Simulation summary

1. Sc3Zr2Co2 (C2/m), (001) surface, 22.3 Å film: HSE06 hybrid DFT (remark: doubtful: it includes the strain energy of another functional's geometry) surface energy γ 1.59 J/m2
2. SrPdZnGa2 (I-4m2, #119), (100) facet, 8.7 Å film: r2SCAN+D3(BJ) surface energy γ 1.17 J/m2
3. Li3Ba2NbN4 (C2/c, #15), (001) facet, 14.3 Å film: DFT (PBEsol) surface energy γ 0.91 J/m2
4. Mn2Fe5Al (I4/mmm, #139), (100) facet, 5.8 Å film: HISS (remark: doubtful: it includes the strain energy of another functional's geometry) surface energy γ 0.81 J/m2
5. InGaSe3 (Cc), (010) surface, 6.0 Å film: DFT (PBEsol) surface energy γ 0.32 J/m2
6. Zr3Ir2AuAl3 (P-62m, #189), (10-10) facet, 18.9 Å film: r2SCAN+SOC (remark: doubtful: it includes the strain energy of another functional's geometry) surface energy γ 2.22 J/m2
7. SrNi2ZnF8 (Cmmm), (100) surface, 10.2 Å film: r2SCAN+rVV10 surface energy γ 0.82 J/m2
8. CoNi2Cu (I4/mmm, #139), (100) facet, 3.5 Å film: WC (remark: doubtful: it includes the strain energy of another functional's geometry) surface energy γ 2.35 J/m2
9. lacunar spinel V4GaSe8 (F-43m, #216), (001) facet, 15.1 Å film: DFT (PBEsol) surface energy γ 0.36 J/m2
10. CuHg2InSe4 (Cm, #8), (010) facet, 6.3 Å film: r2SCAN meta-GGA surface energy γ 0.27 J/m2
11. TiNiGe2 (P4/nmm, #129), (101) facet, 10.1 Å film: r2SCAN meta-GGA surface energy γ 1.60 J/m2
12. PdPtGe (P4/nmm, #129), (100) facet, 9.6 Å film: PET-OMAD-S (machine-learned potential) surface energy γ 1.40 J/m2
13. Zr6CN2 (P-31m, #162), (10-10) facet, 19.6 Å film: MACE-MPA-0 (machine-learned potential) surface energy γ 1.86 J/m2
14. CsTlTeSe2 (C2/m, #12), (001) facet, 9.0 Å film: MS1 (remark: doubtful: it includes the strain energy of another functional's geometry) surface energy γ 0.07 J/m2
15. Ta2WC3 (I4/mmm, #139), (001) facet, 19.8 Å film: r2SCAN meta-GGA surface energy γ 1.32 J/m2
16. Cs2RuO2Cl4 (I4/mmm), (100) surface, 7.2 Å film: PET-MAD-S 1.6 (machine-learned potential) surface energy γ 0.12 J/m2
17. Co2NiSi3 (P-3m1, #164), (11-20) facet, 7.8 Å film: OFR2 (remark: doubtful: it includes the strain energy of another functional's geometry) surface energy γ 0.97 J/m2
18. Ni2SnSb (P-6m2, #187), (11-20) facet, 3.9 Å film: vdW-DF (remark: doubtful: it includes the strain energy of another functional's geometry) surface energy γ 0.75 J/m2
19. Ir2BiO6 (P-31m), (11-20) surface, 10.6 Å film: r2SCAN meta-GGA (remark: not the ground state) surface energy γ 1.36 J/m2
20. MoIr5Al4 (P4/mmm), (101) surface, 5.7 Å film: r2SCAN meta-GGA surface energy γ 2.88 J/m2
21. KAuC2 (P4/mmm), (110) surface, 14.9 Å film: TPSS (remark: doubtful: it includes the strain energy of another functional's geometry) surface energy γ 0.11 J/m2
22. Ni5Ga2Sb (I4/mmm), (100) surface, 9.3 Å film: rev-vdW-DF2 (remark: doubtful: it includes the strain energy of another functional's geometry) surface energy γ 1.54 J/m2
23. CsMnVCl6 (P312), (11-20) surface, 6.3 Å film: DFT (PBEsol) surface energy γ 0.14 J/m2
24. PdSn (P63/mmc, #194), (10-10) facet, 14.1 Å film: HISS (remark: doubtful: it includes the strain energy of another functional's geometry) surface energy γ 0.99 J/m2
25. TaRu3Si2 (P4/mmm, #123), (110) facet, 8.2 Å film: r2SCAN+SOC (remark: doubtful: it includes the strain energy of another functional's geometry) surface energy γ 2.24 J/m2
26. Ca3SeC3 (P-6m2, #187), (11-20) facet, 10.1 Å film: DFT-LDA (remark: doubtful: it includes the strain energy of another functional's geometry) surface energy γ 1.02 J/m2
27. ScAuAg (P4/mmm, #123), (110) facet, 7.4 Å film: r2SCAN+SOC (remark: doubtful: it includes the strain energy of another functional's geometry) surface energy γ 1.20 J/m2
28. LaAu2ZnGa2 (P-3m1), (10-10) surface, 11.4 Å film: r2SCAN meta-GGA surface energy γ 1.16 J/m2
29. Sr2P (Fd-3m), (001) surface, 12.5 Å film: HSE06 hybrid DFT (remark: doubtful: it includes the strain energy of another functional's geometry) surface energy γ 0.43 J/m2
30. Sc2PdAg (Fm-3m, #225), (110) facet, 4.7 Å film: r2SCAN+rVV10+SOC surface energy γ 1.37 J/m2
31. Ta4W5Mo (P4/mmm, #123), (110) facet, 9.0 Å film: DFT (PBEsol) surface energy γ 3.22 J/m2
32. LaCo2As2 (I4/mmm, #139), (101) facet, 3.7 Å film: PET-OMat-S (machine-learned potential) surface energy γ 0.95 J/m2